Computed values

Calculations on the (11$\bar{2}$1) face of Pr-Cu-In compound PrCuIn [P$\bar{6}$2m, #189] (terminated by half a plane of CuIn over 2 Cu) with DFT (r2SCAN) yield an E$_{vac}$ − E$_{F}$ of 3.54 eV.
With r²SCAN with HSE06 band edges, we obtain for Li at an interstitial site in In$_{3}$PO$_{4}$ [P6$_{3}$, #173] a (0/1+) donor level above the valence band of 1.17 eV and a (0/1+) donor level below the conduction band of 0.02 eV.